[r²SCAN+U] VNb6Rb2Cl18 (R-3), at 600 K: lattice thermal conductivity κL of an individual 100 nm crystallite along the a axis = 0.56 W/m-K, phonon thermal conductivity in the b direction inside one 100 nm grain = 0.56 W/m-K, intragranular κ_lat along the c axis (grain size 100 nm) = 0.62 W/m-K
[r²SCAN+rVV10] AlScBa2Te5 (Cmc21), at 300 K: lattice thermal conductivity κL of an individual 100 nm crystallite along the a axis = 2.1 W/m-K, phonon thermal conductivity in the b direction inside one 100 nm grain = 0.44 W/m-K, intragranular κ_lat along the c axis (grain size 100 nm) = 0.70 W/m-K
[r²SCAN+U] NbFeO3F (P21/m), at 300 K: lattice thermal conductivity κL of an individual 100 nm crystallite along the a axis = 1.9 W/m-K, phonon thermal conductivity in the b direction inside one 100 nm grain = 2.7 W/m-K, intragranular κ_lat along the c axis (grain size 100 nm) = 2.6 W/m-K
[r2SCAN] ordered Ga0.5Al0.5As0.5P0.5 (R3m), at 300 K: lattice thermal conductivity κL of an individual 100 nm crystallite along the a axis = 17 W/m-K, phonon thermal conductivity in the b direction inside one 100 nm grain = 17 W/m-K, intragranular κ_lat along the c axis (grain size 100 nm) = 15 W/m-K